Calculated properties

reaction SiHCl3* → SiCl3* + H* on Si-terminated PtSi(011) (axes b < a < c) precovered with 3.8 CH2CHCH2 per nm², 1.58 nm² cell by harmonic transition-state theory on r²SCAN+rVV10//rev-vdW-DF2 (remark: the same calculation in rev-vdW-DF2 missed its lab check on clean surfaces' barriers; the barrier may be too high, as the path starts above the reactants' lowest state; may be too fast, as any rise to the separated fragments isn't counted) -> log10 of the rate constant of the forward reaction in s⁻¹ at 200 °C 1.3, log10 of the rate constant of the forward reaction in s⁻¹ at 300 °C 3.2, log10 of the rate constant of the forward reaction in s⁻¹ at 400 °C 4.5, log10 γ (reaction probability per gas-phase collision with the surface, no blocking by the layer, 300 °C) -9.2
decomposition COOH* → CO* + OH* on CuAl(001) in its η2 phase (Al/Cu-terminated, axes b < c < a) by harmonic transition-state theory on r²SCAN+rVV10//rev-vdW-DF2 (remark: the same calculation in rev-vdW-DF2 missed its lab check on barriers) -> log10 of the rate constant of the forward reaction in s⁻¹ at 200 °C 6.5, log10 of the rate constant of the forward reaction in s⁻¹ at 300 °C 7.7, log10 of the rate constant of the forward reaction in s⁻¹ at 400 °C 8.6, log10 of the site-normalized backward rate constant in s⁻¹ at unit coverages, 300 °C 4.9
reaction Al(CH3)2Cl* → Al(CH3)Cl* + CH3* on Al-terminated γ-TiAl(110) precovered with 8.8 CH3 per nm², 1.37 nm² cell by harmonic transition-state theory on optB88-vdW//rev-vdW-DF2 (remark: the same calculation in rev-vdW-DF2 missed its lab check on clean surfaces' barriers; the surface itself rearranges; the layer rearranges into a lower form than its reference; an adsorbed state may be short-lived; the layer has a lower arrangement that the search missed; the barrier may be too high, as the path starts above the reactants' lowest state; the saddle has no imaginary mode on a rigid slab; counts from the reactant's rearranged layer; the top may be too high, as its layer is in a higher form than the reactant's; the search may have missed a lower arrangement of the layer; may include a further rebuilding of the surface; the layer is metastable; DFT didn't follow the whole path; may be too fast, as any rise to the separated fragments isn't counted) -> log10 of the rate constant of the forward reaction in s⁻¹ at 200 °C 6.4, log10 of the rate constant of the forward reaction in s⁻¹ at 300 °C 7.4, log10 of the rate constant of the forward reaction in s⁻¹ at 400 °C 8.1
reaction Si2Cl6* → 2 SiCl3* on Ni/Si-terminated NiSi(111) precovered with 5.2 Cl per nm², 1.16 nm² cell by harmonic transition-state theory on rev-vdW-DF2 (remark: this method missed its lab check on clean surfaces' barriers; the search may have missed a lower arrangement of the layer; only an estimate, as no saddle converged; may be too fast, as any rise to the separated fragments isn't counted) -> log10 of the rate constant of the forward reaction in s⁻¹ at 200 °C -16.2, log10 of the rate constant of the forward reaction in s⁻¹ at 300 °C -11.4, log10 of the rate constant of the forward reaction in s⁻¹ at 400 °C -8.0, log10 γ (reaction probability per gas-phase collision with the surface, no blocking by the layer, 300 °C) -24.6
breakdown of RuCl2(CO)3* into RuCl2(CO)2* and CO* on an Ru(0001) surface carrying a preadsorbed B layer of 23.6 atoms per nm², 1.02 nm² cell by harmonic transition-state theory on rev-vdW-DF2 (remark: this method missed its lab check on clean surfaces' barriers; the surface itself rearranges; the layer has a lower arrangement that the search missed; the barrier may be too high, as the path starts above the reactants' lowest state; the saddle has no imaginary mode on a rigid slab; the search may have missed a lower arrangement of the layer; a lower path, on which other bonds change too, may exist; may be too fast, as any rise to the separated fragments isn't counted) -> log10 of the rate constant of the forward reaction in s⁻¹ at 200 °C 7.2, log10 of the rate constant of the forward reaction in s⁻¹ at 300 °C 8.1, log10 of the rate constant of the forward reaction in s⁻¹ at 400 °C 8.7
CH3CH2I(ads) → C2H5(ads) + I(ads) on Mo(110) at a PhEt precoverage of 1.7 nm⁻², 1.75 nm² cell, PhEt: ethylbenzene by harmonic transition-state theory on rev-vdW-DF2 (remark: this method missed its lab check on clean surfaces' barriers; a structure isn't fully relaxed; the search may have missed a lower arrangement of the layer) -> log10 of the rate constant of the forward reaction in s⁻¹ at 200 °C 10.5, log10 of the rate constant of the forward reaction in s⁻¹ at 300 °C 11.0, log10 of the rate constant of the forward reaction in s⁻¹ at 400 °C 11.4, log10 of the site-normalized backward rate constant in s⁻¹ at unit coverages, 300 °C -6.5
reaction AlH3(N(CH3)3)* → AlH3* + N(CH3)3* on Ir(111) precovered with 2.5 Me-amd per nm², 1.61 nm² cell, Me-amd: N,N'-dimethylacetamidinate by harmonic transition-state theory on RPBE//rev-vdW-DF2 (remark: it may split as it lands; the barrier may be too high, as the path starts above the reactants' lowest state; may be too fast, as any rise to the separated fragments isn't counted) -> log10 of the rate constant of the forward reaction in s⁻¹ at 200 °C -8.2, log10 of the rate constant of the forward reaction in s⁻¹ at 300 °C -4.4, log10 of the rate constant of the forward reaction in s⁻¹ at 400 °C -1.8
SiH3Cl* → SiH3* + Cl* (MnP-type RhSi(011), b < a < c, Si-terminated, precovered with 12.6 Si nm⁻²), 1.58 nm² cell by harmonic transition-state theory on optB88-vdW//rev-vdW-DF2 (remark: the same calculation in rev-vdW-DF2 missed its lab check on clean surfaces' barriers; the search may have missed a lower arrangement of the layer) -> log10 of the rate constant of the forward reaction in s⁻¹ at 200 °C 6.1, log10 of the rate constant of the forward reaction in s⁻¹ at 300 °C 7.0, log10 of the rate constant of the forward reaction in s⁻¹ at 400 °C 7.7, log10 of the reactive sticking probability at 300 °C -4.6
SiCl4(ads) → SiCl3(ads) + Cl(ads) on Si-terminated tetragonal WSi2(112), CH3-precovered at 4.8 nm⁻², 1.24 nm² cell by harmonic transition-state theory on optB88-vdW//rev-vdW-DF2 (remark: the same calculation in rev-vdW-DF2 missed its lab check on clean surfaces' barriers; only an estimate, as no saddle converged; may be too fast, as any rise to the separated fragments isn't counted) -> log10 of the rate constant of the forward reaction in s⁻¹ at 200 °C -3.4, log10 of the rate constant of the forward reaction in s⁻¹ at 300 °C -0.5, log10 of the rate constant of the forward reaction in s⁻¹ at 400 °C 1.5, log10 γ (reaction probability per gas-phase collision with the surface, no blocking by the layer, 300 °C) -13.5
reaction Hf(MeCp)2(NH2)* → Hf(MeCp)(NH2)* + (MeCp)* on Hf/N-terminated HfN(100) by harmonic transition-state theory on optB88-vdW//rev-vdW-DF2 (remark: the same calculation in rev-vdW-DF2 missed its lab check on barriers; only an estimate, as no saddle converged) -> log10 of the rate constant of the forward reaction in s⁻¹ at 200 °C 12.5, log10 of the rate constant of the forward reaction in s⁻¹ at 300 °C 12.7, log10 of the rate constant of the forward reaction in s⁻¹ at 400 °C 12.9, log10 of the site-normalized backward rate constant in s⁻¹ at unit coverages, 300 °C 5.1
H abstraction from adsorbed cyclopentadiene by the Cu(111) surface to form Cp(ads) and H(ads) by harmonic transition-state theory on RPBE//rev-vdW-DF2 (remark: the reactant is unbound in this method, so this means little) -> log10 of the rate constant of the forward reaction in s⁻¹ at 200 °C 6.6, log10 of the rate constant of the forward reaction in s⁻¹ at 300 °C 7.7, log10 of the rate constant of the forward reaction in s⁻¹ at 400 °C 8.6
surface reaction CHCHC(CC)CC_ads → CCHC(CC)CC_ads + H_ads on RuAl(110), Al/Ru termination by harmonic transition-state theory on r²SCAN+rVV10//rev-vdW-DF2 (remark: the same calculation in rev-vdW-DF2 missed its lab check on barriers; the slab's lower magnetic state isn't used) -> log10 of the rate constant of the forward reaction in s⁻¹ at 200 °C 9.8, log10 of the rate constant of the forward reaction in s⁻¹ at 300 °C 10.5, log10 of the rate constant of the forward reaction in s⁻¹ at 400 °C 11.0, log10 of the site-normalized backward rate constant in s⁻¹ at unit coverages, 300 °C 6.4
dissociation of adsorbed Si2Cl6 into 2 adsorbed SiCl3 on the Si-terminated NiSi2(111) surface precovered with 15.6 Ni per nm², 1.15 nm² cell by harmonic transition-state theory on r²SCAN+rVV10//rev-vdW-DF2 (remark: the same calculation in rev-vdW-DF2 missed its lab check on clean surfaces' barriers; only an estimate, as no saddle converged; further bonds break past the saddle) -> log10 of the rate constant of the forward reaction in s⁻¹ at 200 °C 9.8, log10 of the rate constant of the forward reaction in s⁻¹ at 300 °C 10.2, log10 of the rate constant of the forward reaction in s⁻¹ at 400 °C 10.5, log10 of the site-normalized backward rate constant in s⁻¹ at unit coverages, 300 °C -11.8, log10 of the reactive sticking probability at 300 °C 0.0
acac dissociation from adsorbed Rh(acac)(CO)2 into Rh(CO)2* + acac* on Si-precovered Rh(211) (4.5 Si/nm²), 1.78 nm² cell, acac: acetylacetonate by harmonic transition-state theory on rev-vdW-DF2 (remark: this method missed its lab check on clean surfaces' barriers; the saddle has no imaginary mode on a rigid slab; an earlier saddle may be higher; may be too fast, as any rise to the separated fragments isn't counted) -> log10 of the rate constant of the forward reaction in s⁻¹ at 200 °C 5.9, log10 of the rate constant of the forward reaction in s⁻¹ at 300 °C 7.0, log10 of the rate constant of the forward reaction in s⁻¹ at 400 °C 7.8, log10 of the reactive sticking probability at 300 °C 0.0
reaction Si3H8* → SiH3SiH2SiH2* + H* on Si-terminated tetragonal MoSi2(112) precovered with 3.6 (Cp) per nm², 1.65 nm² cell by harmonic transition-state theory on optB88-vdW//rev-vdW-DF2 (remark: the same calculation in rev-vdW-DF2 missed its lab check on clean surfaces' barriers; the layer rearranges into a higher form than its reference, and a lower one may exist; the search may have missed a lower arrangement of the layer) -> log10 of the rate constant of the forward reaction in s⁻¹ at 200 °C 0.3, log10 of the rate constant of the forward reaction in s⁻¹ at 300 °C 2.3, log10 of the rate constant of the forward reaction in s⁻¹ at 400 °C 3.7, log10 of the site-normalized backward rate constant in s⁻¹ at unit coverages, 300 °C 3.4, log10 γ (reaction probability per gas-phase collision with the surface, no blocking by the layer, 300 °C) -10.0
the reaction Cu(hfac)(cod)* → Cu(CF3C(O)CC(CF3)O)(cod)* + H* on Al-terminated θ-CuAl2(001) precovered with 15.9 Al per nm², 1.83 nm² cell, cod: 1,5-cyclooctadiene, hfac: hexafluoroacetylacetonate by harmonic transition-state theory on optB88-vdW//rev-vdW-DF2 (remark: the same calculation in rev-vdW-DF2 missed its lab check on clean surfaces' barriers; the surface itself rearranges; may be too fast, as any rise to the separated fragments isn't counted) -> log10 of the rate constant of the forward reaction in s⁻¹ at 200 °C -10.7, log10 of the rate constant of the forward reaction in s⁻¹ at 300 °C -6.6, log10 of the rate constant of the forward reaction in s⁻¹ at 400 °C -3.6, log10 of the reactive sticking probability at 300 °C 0.0
the reaction SiH3N(CH3)2* → N(CH3)2* + SiH3* on Co/Si-terminated CoSi(100) precovered with 3.2 Me-amd per nm², 1.56 nm² cell, Me-amd: N,N'-dimethylacetamidinate by harmonic transition-state theory on rev-vdW-DF2 (remark: this method missed its lab check on clean surfaces' barriers; it may split as it lands; the layer has a lower arrangement that the search missed; only an estimate, as no saddle converged; may be too fast, as any rise to the separated fragments isn't counted) -> log10 of the rate constant of the forward reaction in s⁻¹ at 200 °C -5.2, log10 of the rate constant of the forward reaction in s⁻¹ at 300 °C -1.9, log10 of the rate constant of the forward reaction in s⁻¹ at 400 °C 0.4
H2O* + F* → HF* + OH* step on the (111) surface of Pt by harmonic transition-state theory on rev-vdW-DF2 (remark: this method missed its lab check on barriers; a lower minimum lies just before the saddle; the saddle is mainly another motion than the bond's breaking) -> log10 of the forward rate coefficient in s⁻¹ per surface site at 200 °C, for unit coverages of the reactants 12.7, log10 of the forward rate coefficient in s⁻¹ per surface site at 300 °C, for unit coverages of the reactants 12.4, log10 of the forward rate coefficient in s⁻¹ per surface site at 400 °C, for unit coverages of the reactants 12.2
Zr(C2H4)I3(ads) → ZrI3(ads) + C2H4(ads) on Al-terminated ZrAl3-type ZrAl3(110) by harmonic transition-state theory on rev-vdW-DF2 (remark: this method missed its lab check on barriers; no saddle was found on the path) -> log10 of the rate constant of the forward reaction in s⁻¹ at 200 °C 7.3, log10 of the rate constant of the forward reaction in s⁻¹ at 300 °C 8.5, log10 of the rate constant of the forward reaction in s⁻¹ at 400 °C 9.4, log10 of the site-normalized backward rate constant in s⁻¹ at unit coverages, 300 °C 10.9
elementary step Co(CH3NC(CH3)NCH2)(ads) → Co(ads) + CH3NC(CH3)NCH2(ads) on the mixed Co/Si-terminated CoSi2(110) surface by harmonic transition-state theory on RPBE//rev-vdW-DF2 (remark: an earlier saddle may be higher) -> log10 of the rate constant of the forward reaction in s⁻¹ at 200 °C 11.0, log10 of the rate constant of the forward reaction in s⁻¹ at 300 °C 11.4, log10 of the rate constant of the forward reaction in s⁻¹ at 400 °C 11.7, log10 of the site-normalized backward rate constant in s⁻¹ at unit coverages, 300 °C 4.1
reaction TiCpCl3* → TiCpCl2* + Cl* on Si-terminated C54-TiSi2(111) precovered with 3.3 (Cp) per nm², 1.82 nm² cell by harmonic transition-state theory on RPBE//rev-vdW-DF2 (remark: only an estimate, as no saddle converged; may be too fast, as any rise to the separated fragments isn't counted; the reactant is unbound in this method, so this means little) -> log10 of the rate constant of the forward reaction in s⁻¹ at 200 °C 7.5, log10 of the rate constant of the forward reaction in s⁻¹ at 300 °C 8.5, log10 of the rate constant of the forward reaction in s⁻¹ at 400 °C 9.2
the reaction MoF6* → MoF5* + F* on Si-terminated Mo3Si(110) precovered with 14.8 F per nm², 1.35 nm² cell by harmonic transition-state theory on rev-vdW-DF2 (remark: this method missed its lab check on clean surfaces' barriers; the surface itself rearranges; the layer has a lower arrangement that the search missed; the saddle has no imaginary mode on a rigid slab; the layer rearranges into a higher form than its reference, and a lower one may exist; may include a further rebuilding of the surface) -> log10 of the rate constant of the forward reaction in s⁻¹ at 200 °C 6.5, log10 of the rate constant of the forward reaction in s⁻¹ at 300 °C 7.5, log10 of the rate constant of the forward reaction in s⁻¹ at 400 °C 8.3
the reaction SiClI2* → SiI2* + Cl* on Si/Ti-terminated Ti5Si3(0001) by harmonic transition-state theory on RPBE//rev-vdW-DF2 (remark: the program warned about an electronic state; an earlier saddle may be higher; further bonds break past the saddle) -> log10 of the rate constant of the forward reaction in s⁻¹ at 200 °C 8.5, log10 of the rate constant of the forward reaction in s⁻¹ at 300 °C 9.2, log10 of the rate constant of the forward reaction in s⁻¹ at 400 °C 9.7, log10 of the site-normalized backward rate constant in s⁻¹ at unit coverages, 300 °C -2.3
decomposition of Al(C2H5)2(Cp)* into Al(C2H5)2* and (Cp)* on Al/Ni-terminated NiAl(110) by harmonic transition-state theory on r²SCAN+rVV10//rev-vdW-DF2 (remark: the same calculation in rev-vdW-DF2 missed its lab check on barriers; an adsorbate's ring lies on the surface, and has nearly left its metal; no saddle was found on the path) -> log10 of the rate constant of the forward reaction in s⁻¹ at 200 °C 11.0, log10 of the rate constant of the forward reaction in s⁻¹ at 300 °C 11.5, log10 of the rate constant of the forward reaction in s⁻¹ at 400 °C 11.9